Simulation summary

PBE0-D3(BJ) run on gas-phase reaction Fe(thd)2 → Fe(thd) + thd, thd: 2,2,6,6-tetramethyl-3,5-heptanedionato finished: Fe-O distance to the leaving ligand in the reactant = 1.946 Å, total Wiberg-Mayer bond order to the leaving ligand = 0.64, Bader charge on the leaving ligand in the reactant = -0.76 e, electronic dissociation energy to unrelaxed fragments = 532 kJ/mol